Relaxed structures from a DFT study of interstitial O near the interface of orthorhombic Hf0.5Zr0.5O2(100) on amorphous SiO2

They can include metastable forms and reference structures, such as a clean host or a free molecule. Learned potentials proposed many of the starting structures, and made any amorphous part.

A periodic cell (Hf25O175Si37Zr25), relaxed in r2SCAN:
262
Lattice="11.3069 0 0 0.0483 11.343 0 0 0 25.8547" pbc="T T T"
O 11.168 10.251 0.022
O 6.714 1.059 0.141
O 2.874 5.997 0.102
O 4.946 7.642 0.196
O 7.26 8.838 0.231
O 9.292 1.866 0.257
O 0.348 6.779 0.278
O 2.427 10.901 0.346
O 4.87 4.105 0.365
Zr 2.4 1.817 0.937
Zr 9.11 4.109 0.913
Hf 1.1 4.979 0.938
Hf 3.546 9.281 1.017
Zr 11.277 8.588 1.183
Hf 5.894 2.767 1.328
Zr 4.63 5.83 1.257
Zr 6.814 10.684 1.256
Hf 10.445 0.595 1.414
Hf 8.213 7.388 1.373
O 8.776 10.73 1.722
O 4.234 1.595 1.765
O 10.91 3.67 1.796
O 6.589 6.174 1.815
O 1.858 8.431 1.839
O 0.913 1.07 2.436
O 7.671 3.31 2.401
O 2.002 3.379 2.43
O 5.295 10.072 2.382
O 9.883 7.92 2.545
O 3.15 5.561 2.582
O 8.889 5.596 2.551
O 4.154 7.889 2.62
O 6.462 1.011 2.726
O 11.014 10.226 2.667
O 0.671 6.125 2.89
O 7.455 8.664 2.946
O 5.269 4.036 2.966
O 2.99 10.715 3.002
O 9.763 1.608 3.088
Zr 4.578 0.486 3.606
Zr 0.229 2.835 3.602
Zr 7.065 5.107 3.608
Zr 2.41 7.329 3.59
Zr 9.241 9.697 3.706
Hf 3.403 4.039 3.944
Hf 5.616 8.591 3.945
Hf 7.925 1.805 4
Hf 10.291 6.302 3.992
Hf 1.239 10.878 3.958
O 3.467 1.958 4.428
O 5.81 6.525 4.414
O 1.2 8.79 4.445
O 10.319 4.241 4.483
O 8.065 11.098 4.505
O 0.497 1.267 5.011
O 7.28 3.563 5.035
O 2.747 5.761 5.04
O 9.55 8.094 5.048
O 5.039 10.319 5.023
O 1.67 3.525 5.214
O 8.465 5.839 5.197
O 3.869 8.057 5.214
O 6.168 1.299 5.328
O 10.683 10.396 5.25
O 9.144 2.029 5.734
O 4.662 4.219 5.664
O 0.19 6.522 5.67
O 6.946 8.809 5.668
O 2.469 11.055 5.703
Zr 4.576 6.265 6.17
Zr 0.049 8.65 6.234
Zr 2.322 1.784 6.287
Zr 9.089 4.096 6.285
Zr 6.82 10.887 6.294
Hf 10.347 0.659 6.591
Hf 5.876 2.897 6.647
Hf 1.369 5.114 6.575
Hf 8.104 7.438 6.586
Hf 3.61 9.664 6.65
O 6.455 6.159 7.039
O 10.942 3.959 7.104
O 1.881 8.493 7.084
O 4.15 1.814 7.158
O 8.659 10.866 7.171
O 0.791 1.203 7.575
O 3.093 5.814 7.647
O 4.862 7.912 7.592
O 9.887 7.984 7.646
O 5.358 10.338 7.649
O 7.623 3.464 7.716
O 11.034 10.261 7.81
O 2.019 3.468 7.942
O 8.761 5.717 7.851
O 6.525 1.216 7.986
O 0.607 6.178 8.265
O 3.011 11.007 8.307
O 9.765 1.801 8.415
O 5.221 4.035 8.395
O 7.531 8.594 8.367
O 3.873 8.452 8.512
Zr 4.738 0.692 8.938
Zr 0.179 2.973 8.923
Zr 6.896 5.277 8.915
Zr 2.113 7.296 8.945
Zr 9.21 9.793 8.894
Hf 1.195 10.954 9.115
Hf 10.101 6.495 9.207
Hf 7.936 1.98 9.344
Hf 3.458 4.114 9.405
Hf 5.761 8.74 9.458
O 1.238 8.916 9.64
O 10.325 4.439 9.832
O 5.703 6.672 9.769
O 3.554 2.05 10.008
O 8.277 11.327 9.983
O 0.661 1.338 10.095
O 2.811 5.923 10.311
O 9.62 8.229 10.279
O 5.208 10.58 10.261
O 7.318 3.769 10.397
O 8.417 6.049 10.437
O 10.713 10.487 10.357
O 1.632 3.647 10.633
O 6.222 1.55 10.672
O 0.2 6.692 10.867
O 7.09 9.024 11.046
O 9.183 2.261 11.123
O 4.699 4.335 11.083
O 4.215 8.38 11.074
O 2.217 10.94 11.087
Zr 2.196 1.638 11.509
Zr 9.053 4.312 11.49
Zr 0.152 8.798 11.454
Hf 9.983 0.482 11.687
Zr 4.518 6.49 11.661
Zr 6.748 11.05 11.718
Hf 1.226 5.334 11.866
Hf 8.252 7.595 11.937
Hf 5.952 3.1 12.128
O 6.474 6.343 12.272
O 1.833 8.402 12.322
Hf 3.319 9.739 12.372
O 10.9 4.031 12.497
O 0.281 1.524 12.603
O 8.471 11.211 12.641
O 2.943 5.871 12.859
O 9.957 8.215 12.907
O 3.459 0.841 12.961
O 8.897 5.8 13.016
O 10.97 10.396 12.961
O 6.056 1.308 13.165
O 7.59 3.764 13.239
O 5.241 10.371 13.16
O 1.926 3.285 13.261
Si 0.303 2.912 13.406
O 4.535 3.429 13.58
O 4.699 7.444 13.613
O 7.373 8.198 13.678
Si 4.811 0.489 13.83
O 0.767 5.894 13.798
Si 6.232 7.093 13.784
Si 10.366 9.331 14.044
Si 8.022 5.065 14.195
O 2.772 9.883 14.308
Si 3.172 3.532 14.399
Si 2.245 6.161 14.373
O 6.719 5.87 14.764
O 11.084 2.728 14.868
O 0.327 8.808 14.867
O 9.208 9.631 15.13
O 2.873 4.902 15.187
O 2.461 7.442 15.303
Si 1.894 8.961 15.275
O 4.764 0.674 15.449
O 2.868 2.357 15.474
O 8.968 4.878 15.487
O 0.363 0.303 15.965
Si 11.097 1.793 16.185
Si 4.093 1.837 16.391
O 9.546 7.354 16.431
O 9.538 1.628 16.569
O 5.062 3.146 16.559
Si 9.209 8.942 16.612
Si 9.513 5.767 16.746
O 1.769 9.579 16.791
O 10.923 5.094 17.176
Si 0.509 10.525 17.165
O 0.592 2.652 17.294
O 7.51 3.051 17.357
O 7.773 9.119 17.392
O 10.417 9.703 17.402
Si 6.047 3.557 17.777
O 3.639 1.415 17.894
Si 8.749 2.174 17.861
O 8.632 5.549 18.066
Si 11.159 3.81 18.151
O 6.096 5.131 18.174
O 0.691 0.076 18.502
O 8.201 0.9 18.671
O 9.787 3.107 18.701
Si 7.08 8.888 18.868
Si 7.359 5.789 18.994
O 5.57 2.704 19.067
O 5.468 9.028 19.157
O 7.339 7.361 19.284
Si 4.238 1.838 19.362
O 0.759 4.249 19.387
O 1.311 6.866 19.67
O 7.787 9.934 19.875
Si 8.467 0.021 19.993
O 0.642 9.375 19.964
Si 0.313 10.94 19.985
O 4.663 0.501 20.135
O 10.067 11.142 20.25
O 3.306 2.664 20.419
O 7.511 5.041 20.415
Si 1.203 5.413 20.383
O 3.117 8.686 20.431
Si 1.572 8.216 20.534
Si 4.723 8.768 20.596
O 2.665 5.114 20.973
O 1.032 0.427 21.119
O 7.927 0.866 21.233
O 5.111 4.358 21.204
O 5.249 7.418 21.326
Si 3.601 3.909 21.452
O 0.182 5.519 21.64
Si 4.687 0.132 21.717
Si 6.618 4.605 21.689
O 5.111 9.914 21.682
O 1.022 7.963 22.045
O 7.242 3.241 22.264
O 3.269 0.346 22.401
Si 7.222 1.644 22.418
O 5.721 1.063 22.54
Si 1.703 0.633 22.557
O 6.541 5.755 22.831
Si 0.439 6.635 22.794
Si 5.499 7 22.873
O 3.415 3.663 23.049
O 1.427 2.122 23.133
O 4.11 6.662 23.615
O 10.393 6.772 23.659
O 6.192 8.207 23.727
O 1.192 10.91 23.655
O 8.077 1.358 23.769
O 1.621 6.227 23.801
Si 2.527 2.838 24.13
Si 2.837 6.939 24.613
O 3.314 1.711 24.962
O 2.68 8.47 25.111
Si 10.19 6.437 25.247
Si 5.883 8.671 25.226
Si 1.114 11.083 25.242
Si 7.914 1.887 25.261
O 1.874 3.568 25.482
O 10.688 4.793 25.502
O 7.429 3.394 25.608
O 5.205 10.096 25.603
O 0.572 1.211 25.761
O 8.637 5.89 25.787
O 9.678 7.977 25.845

A periodic cell (Hf25O175Si37Zr25), relaxed in r2SCAN:
262
Lattice="11.3069 0 0 0.0483 11.343 0 0 0 25.8547" pbc="T T T"
O 6.718 1.103 0.144
O 2.887 6.02 0.148
O 4.931 7.671 0.235
O 9.303 1.881 0.28
O 0.361 6.782 0.3
O 7.258 8.85 0.291
O 4.842 4.104 0.398
O 2.427 10.916 0.379
Zr 9.15 4.129 0.929
Hf 1.118 4.986 0.946
Zr 2.443 1.833 0.966
Zr 11.333 8.628 1.13
Hf 3.556 9.305 1.077
Zr 4.64 5.845 1.287
Zr 6.846 10.746 1.258
Hf 5.908 2.804 1.352
Hf 8.247 7.369 1.371
Hf 10.468 0.618 1.451
O 8.79 10.69 1.738
O 4.294 1.561 1.771
O 10.963 3.729 1.809
O 6.609 6.133 1.779
O 1.874 8.431 1.881
O 7.69 3.392 2.408
O 0.952 1.088 2.459
O 2.065 3.393 2.451
O 9.985 7.909 2.525
O 5.417 10.079 2.46
O 8.929 5.62 2.559
O 11.068 10.24 2.648
O 3.224 5.578 2.666
O 4.18 7.93 2.664
O 6.553 1.056 2.772
O 0.729 6.094 2.94
O 9.807 1.76 3.036
O 5.297 4.014 3.011
O 7.525 8.401 3.041
O 3.055 10.712 3.019
Zr 4.648 0.498 3.635
Zr 0.282 2.866 3.606
Zr 7.062 5.182 3.63
Zr 2.445 7.32 3.632
Zr 9.323 9.552 3.676
Hf 7.965 2.011 3.986
Hf 3.449 4.069 4.034
Hf 10.336 6.28 4.011
Hf 5.662 8.58 4.001
Hf 1.273 10.86 3.975
O 8.655 0.104 4.405
O 5.747 6.488 4.444
O 3.538 1.967 4.469
O 10.334 4.255 4.508
O 1.247 8.759 4.487
O 7.662 10.448 4.535
O 0.495 1.264 4.999
O 7.26 3.636 5.076
O 2.757 5.799 5.137
O 9.561 8.067 5.085
O 5.017 10.357 5.1
O 1.687 3.532 5.244
O 8.465 5.848 5.213
O 3.911 8.079 5.26
O 10.793 10.32 5.28
O 6.328 1.271 5.361
O 0.191 6.502 5.726
O 2.445 11.062 5.725
O 9.211 2.127 5.758
O 4.663 4.228 5.752
O 6.746 8.651 5.82
Zr 2.302 1.775 6.298
Zr 9.107 4.121 6.322
Zr 4.571 6.35 6.298
Zr 0.077 8.606 6.293
Zr 6.764 10.855 6.432
Hf 10.329 0.622 6.541
Hf 8.094 7.401 6.621
Hf 3.623 9.666 6.63
Hf 5.857 2.867 6.675
Hf 1.374 5.12 6.673
O 6.421 6.158 7.122
O 1.922 8.545 7.144
O 8.661 10.81 7.114
O 4.151 1.692 7.175
O 10.95 4.001 7.183
O 0.78 1.131 7.573
O 7.618 3.419 7.739
O 3.147 5.643 7.721
O 9.879 7.95 7.664
O 5.346 10.219 7.745
O 11.009 10.221 7.833
O 8.761 5.696 7.872
O 4.269 7.966 7.881
O 6.511 1.132 8.024
O 1.993 3.368 7.953
O 9.743 1.735 8.419
O 0.75 6.267 8.356
O 7.496 8.586 8.356
O 3.028 10.839 8.386
O 5.227 3.907 8.454
Zr 6.921 5.202 8.944
Zr 2.496 7.428 8.905
Zr 9.214 9.742 8.892
Zr 4.716 0.648 9.017
Zr 0.151 2.878 8.95
Hf 1.183 10.837 9.143
Hf 10.204 6.432 9.199
Hf 5.682 8.701 9.337
Hf 7.929 1.926 9.371
Hf 3.406 4.045 9.372
O 5.681 6.604 9.701
O 1.194 8.776 9.654
O 10.291 4.359 9.829
O 3.507 1.977 10.012
O 8.259 11.269 9.971
O 0.619 1.22 10.117
O 2.715 5.829 10.287
O 9.593 8.171 10.251
O 5.111 10.464 10.316
O 7.29 3.701 10.445
O 8.401 5.987 10.424
O 10.698 10.393 10.378
O 1.585 3.554 10.647
O 3.88 8.203 10.567
O 6.17 1.459 10.668
O 11.304 6.561 11.033
O 6.997 8.952 10.976
O 4.65 4.301 11.076
O 2.235 10.843 11.143
O 9.162 2.21 11.154
Zr 2.162 1.556 11.54
Zr 9.035 4.292 11.515
Zr 4.447 6.405 11.484
Zr 0.141 8.684 11.464
Hf 9.995 0.422 11.689
Zr 6.732 10.969 11.717
Hf 1.223 5.278 11.873
Hf 8.238 7.572 11.859
Hf 5.899 3.053 12.145
O 6.384 6.389 12.178
O 1.836 8.242 12.303
Hf 3.361 9.53 12.316
O 10.859 4.007 12.532
O 0.259 1.496 12.634
O 8.467 11.119 12.611
O 2.996 5.818 12.866
O 9.893 8.205 12.902
O 3.474 0.993 12.982
O 8.78 5.825 13.018
O 10.985 10.35 12.964
O 5.172 10.393 13.134
O 6.086 1.278 13.18
O 4.617 7.759 13.208
O 1.888 3.286 13.291
O 7.451 3.822 13.259
Si 0.273 2.889 13.433
O 4.528 3.436 13.609
Si 6.108 7.258 13.594
O 7.296 8.304 13.556
Si 4.79 0.511 13.819
O 0.783 5.87 13.799
Si 10.34 9.301 14.037
Si 7.814 5.17 14.172
O 2.704 9.88 14.182
Si 3.153 3.522 14.412
Si 2.261 6.136 14.352
O 6.489 6.04 14.642
O 0.308 8.735 14.838
O 11.03 2.707 14.89
O 9.208 9.627 15.144
O 2.87 4.897 15.207
O 2.534 7.457 15.215
Si 1.88 8.946 15.193
O 4.749 0.675 15.444
O 2.852 2.358 15.502
O 8.7 4.992 15.508
O 0.366 0.299 15.972
Si 11.069 1.773 16.207
Si 4.094 1.841 16.396
O 9.521 7.368 16.458
O 9.518 1.577 16.613
O 5.055 3.159 16.557
Si 9.222 8.96 16.637
Si 9.419 5.781 16.739
O 1.798 9.566 16.709
O 10.818 5.024 17.059
Si 0.557 10.508 17.15
O 0.558 2.637 17.319
O 7.503 3.08 17.334
O 7.798 9.167 17.434
O 10.462 9.695 17.403
Si 6.043 3.587 17.767
O 3.666 1.412 17.904
Si 8.708 2.175 17.872
Si 11.101 3.819 18.123
O 8.646 5.578 18.128
O 6.103 5.163 18.164
O 0.814 0.013 18.498
O 8.091 0.941 18.695
O 9.75 3.104 18.712
Si 7.093 8.927 18.904
Si 7.345 5.819 19.019
O 5.571 2.752 19.067
O 5.481 9.081 19.192
O 0.697 4.337 19.331
O 7.321 7.391 19.302
Si 4.26 1.856 19.366
O 1.315 6.913 19.683
O 7.815 9.957 19.921
Si 8.462 0.065 19.995
Si 0.333 10.965 19.976
O 4.723 0.536 20.15
O 0.589 9.389 20.06
O 10.085 11.251 20.119
O 3.309 2.667 20.417
O 7.485 5.078 20.441
Si 1.188 5.446 20.364
O 3.113 8.744 20.428
Si 1.577 8.249 20.569
Si 4.719 8.81 20.622
O 2.648 5.107 20.937
O 1.016 0.462 21.128
O 5.096 4.38 21.217
O 7.98 0.888 21.273
Si 3.587 3.918 21.448
O 5.231 7.46 21.36
O 0.195 5.538 21.645
Si 4.704 0.172 21.733
Si 6.597 4.632 21.713
O 5.099 9.948 21.718
O 1.089 7.956 22.091
O 7.236 3.27 22.276
O 3.275 0.419 22.381
Si 7.245 1.674 22.438
Si 1.706 0.675 22.558
O 5.75 1.079 22.565
Si 0.471 6.632 22.815
O 6.515 5.781 22.857
Si 5.488 7.038 22.908
O 3.405 3.682 23.048
O 1.416 2.156 23.146
O 4.101 6.707 23.653
O 10.418 6.784 23.663
O 1.228 10.949 23.666
O 8.103 1.403 23.788
O 1.631 6.214 23.844
O 6.192 8.232 23.774
Si 2.529 2.856 24.142
Si 2.831 6.962 24.659
O 3.312 1.717 24.964
Si 10.214 6.443 25.25
O 2.641 8.487 25.167
Si 7.931 1.927 25.279
Si 5.885 8.693 25.277
Si 1.132 11.127 25.254
O 1.901 3.587 25.498
O 10.717 4.799 25.495
O 7.447 3.429 25.635
O 5.209 10.121 25.654
O 0.593 1.247 25.799
O 8.666 5.885 25.781
O 9.698 7.986 25.839
O 11.167 10.293 25.846

A periodic cell (Hf25O175Si37Zr25, charge -1, net moment 1 μB), relaxed in r2SCAN:
262
Lattice="11.3069 0 0 0.0483 11.343 0 0 0 25.8547" pbc="T T T"
O 9.702 8.011 0
O 11.197 10.275 0.038
O 6.745 1.077 0.154
O 2.887 6.018 0.154
O 4.956 7.664 0.228
O 7.278 8.864 0.224
O 9.321 1.902 0.274
O 0.357 6.8 0.305
O 4.888 4.136 0.386
O 2.452 10.936 0.362
Zr 2.422 1.852 0.946
Zr 9.117 4.149 0.935
Hf 1.101 4.992 0.943
Hf 3.568 9.332 1.086
Zr 11.311 8.616 1.208
Zr 4.658 5.853 1.3
Zr 6.849 10.703 1.278
Hf 10.472 0.625 1.437
Hf 5.915 2.797 1.353
Hf 8.241 7.424 1.388
O 4.26 1.609 1.749
O 8.809 10.766 1.733
O 10.914 3.726 1.817
O 6.614 6.21 1.837
O 1.885 8.447 1.871
O 0.947 1.107 2.443
O 7.695 3.349 2.409
O 2.011 3.431 2.401
O 5.33 10.099 2.402
O 8.914 5.637 2.568
O 9.913 7.948 2.553
O 6.49 1.05 2.738
O 3.205 5.608 2.65
O 4.189 7.935 2.668
O 11.039 10.255 2.693
O 0.717 6.149 2.921
O 7.486 8.715 2.913
O 5.289 4.05 2.99
O 3.025 10.72 2.988
O 9.8 1.661 3.088
Zr 4.611 0.519 3.614
Zr 0.242 2.879 3.621
Zr 7.087 5.146 3.644
Zr 2.465 7.348 3.642
Zr 9.255 9.726 3.74
Hf 7.96 1.867 4.02
Hf 3.395 4.066 3.978
Hf 10.338 6.321 4.011
Hf 5.673 8.61 3.988
Hf 1.277 10.913 3.974
O 3.418 1.955 4.373
O 10.31 4.273 4.505
O 5.833 6.522 4.452
O 1.287 8.822 4.48
O 8.147 11.196 4.505
O 0.523 1.306 5.011
O 9.662 8.123 5.033
O 5.097 10.365 5.017
O 7.323 3.599 5.051
O 2.771 5.834 5.128
O 1.648 3.584 5.213
O 8.473 5.913 5.226
O 6.206 1.363 5.334
O 4.002 8.093 5.288
O 10.743 10.417 5.264
O 7.175 8.966 5.534
O 4.503 4.092 5.692
O 0.217 6.53 5.714
O 2.478 11.084 5.71
O 9.203 2.075 5.753
Zr 2.344 1.823 6.27
Zr 9.081 4.143 6.316
Zr 4.609 6.233 6.287
Zr 0.13 8.673 6.258
Zr 6.893 10.961 6.286
Hf 10.398 0.681 6.596
Hf 8.236 7.556 6.57
Hf 3.663 9.677 6.621
Hf 5.873 2.954 6.71
Hf 1.387 5.146 6.677
O 6.242 5.162 6.983
O 4.166 1.686 7.136
O 6.294 7.183 7.125
O 1.927 8.552 7.129
O 10.934 4.018 7.175
O 8.744 10.896 7.154
O 0.86 1.173 7.584
O 5.441 10.214 7.593
O 3.199 5.635 7.74
O 9.976 7.991 7.656
O 7.762 3.358 7.814
O 8.691 5.792 7.843
O 11.109 10.261 7.816
O 2.007 3.404 7.947
O 6.575 1.14 7.979
O 4.159 8.085 7.984
O 7.637 8.76 8.349
O 0.761 6.252 8.363
O 3.092 10.853 8.376
O 9.822 1.709 8.469
O 5.23 3.641 8.611
Zr 4.774 0.678 8.948
Zr 6.919 5.147 8.948
Zr 2.494 7.436 8.934
Zr 9.307 9.822 8.883
Zr 0.188 2.893 8.956
Hf 10.2 6.446 9.184
Hf 5.768 8.671 9.192
Hf 1.264 10.858 9.151
Hf 7.958 1.929 9.374
Hf 3.414 4.014 9.41
O 5.673 6.553 9.659
O 1.226 8.802 9.671
O 10.295 4.371 9.813
O 3.512 1.938 10.03
O 8.339 11.288 10.022
O 0.683 1.234 10.115
O 9.624 8.195 10.244
O 5.244 10.45 10.155
O 2.735 5.836 10.308
O 8.426 6 10.42
O 10.764 10.423 10.393
O 7.307 3.715 10.463
O 3.921 8.208 10.63
O 6.206 1.454 10.654
O 1.608 3.566 10.657
O 11.312 6.563 11.021
O 7.001 8.913 10.96
O 4.654 4.296 11.119
O 9.178 2.229 11.18
O 2.295 10.829 11.165
Zr 9.064 4.307 11.512
Zr 4.472 6.412 11.489
Zr 0.139 8.694 11.46
Zr 2.189 1.546 11.554
Hf 9.971 0.42 11.695
Zr 6.742 10.934 11.663
Hf 8.252 7.581 11.843
Hf 1.245 5.3 11.874
Hf 5.922 3.043 12.143
O 6.41 6.394 12.175
O 1.814 8.21 12.329
Hf 3.357 9.472 12.332
O 10.886 4.015 12.526
O 0.263 1.494 12.63
O 8.459 11.085 12.618
O 3.017 5.821 12.882
O 9.907 8.199 12.906
O 3.48 1.02 13.021
O 8.801 5.825 13.02
O 10.987 10.352 12.975
O 5.157 10.393 13.075
O 6.104 1.262 13.164
O 1.91 3.28 13.294
O 7.472 3.815 13.266
O 4.635 7.739 13.252
Si 0.292 2.889 13.421
O 4.562 3.427 13.634
Si 6.136 7.252 13.599
O 7.317 8.304 13.561
Si 4.807 0.502 13.798
O 0.799 5.858 13.812
Si 10.345 9.297 14.038
Si 7.838 5.163 14.168
O 2.717 9.851 14.211
Si 3.176 3.507 14.412
Si 2.277 6.122 14.366
O 6.519 6.034 14.646
O 11.054 2.711 14.885
O 0.304 8.737 14.861
O 9.209 9.62 15.147
O 2.885 4.878 15.216
Si 1.879 8.928 15.214
O 2.524 7.436 15.252
O 4.777 0.652 15.432
O 2.87 2.342 15.507
O 8.722 4.982 15.51
O 0.377 0.296 15.974
Si 11.088 1.774 16.197
Si 4.117 1.814 16.382
O 9.53 7.363 16.471
O 9.534 1.578 16.602
O 5.074 3.135 16.557
Si 9.222 8.954 16.636
Si 9.43 5.774 16.742
O 1.791 9.555 16.733
O 10.829 5.021 17.074
Si 0.552 10.505 17.154
O 0.569 2.634 17.319
O 7.518 3.067 17.337
O 7.794 9.152 17.434
O 10.451 9.701 17.41
Si 6.056 3.568 17.765
O 3.692 1.383 17.896
Si 8.723 2.16 17.866
Si 11.107 3.808 18.128
O 8.651 5.568 18.129
O 6.109 5.146 18.163
O 0.793 0.02 18.502
O 8.112 0.918 18.683
O 9.758 3.087 18.714
Si 7.088 8.912 18.901
Si 7.35 5.803 19.018
O 5.587 2.733 19.067
O 5.476 9.064 19.188
O 7.318 7.376 19.303
Si 4.271 1.841 19.359
O 0.686 4.321 19.351
O 1.292 6.902 19.681
O 7.807 9.945 19.919
Si 8.457 0.052 19.997
O 0.584 9.379 20.041
Si 0.326 10.956 19.979
O 10.077 11.232 20.149
O 4.727 0.529 20.158
O 3.311 2.663 20.394
O 7.49 5.058 20.438
Si 1.179 5.439 20.374
O 3.103 8.726 20.411
Si 1.565 8.239 20.561
Si 4.708 8.791 20.615
O 2.651 5.107 20.916
O 1.018 0.441 21.13
O 5.094 4.374 21.2
O 7.962 0.884 21.263
O 5.215 7.438 21.349
Si 3.584 3.914 21.429
Si 4.7 0.156 21.739
Si 6.594 4.619 21.707
O 0.2 5.534 21.663
O 5.084 9.93 21.711
O 1.077 7.958 22.083
O 7.218 3.253 22.275
O 3.27 0.406 22.382
Si 7.24 1.658 22.448
Si 1.7 0.658 22.565
O 5.75 1.05 22.579
O 6.515 5.772 22.844
Si 0.468 6.639 22.83
Si 5.478 7.022 22.9
O 3.388 3.681 23.023
O 1.406 2.147 23.13
O 4.1 6.677 23.649
O 10.413 6.8 23.672
O 6.176 8.229 23.745
O 1.22 10.931 23.668
O 8.111 1.396 23.787
O 1.633 6.228 23.85
Si 2.513 2.862 24.125
Si 2.841 6.964 24.669
O 3.31 1.738 24.946
O 2.68 8.495 25.15
Si 7.94 1.915 25.287
Si 10.204 6.468 25.266
Si 5.883 8.694 25.252
Si 1.14 11.108 25.261
O 1.875 3.601 25.47
O 10.696 4.82 25.504
O 7.445 3.42 25.621
O 5.211 10.12 25.63
O 0.593 1.238 25.768
O 8.65 5.924 25.794
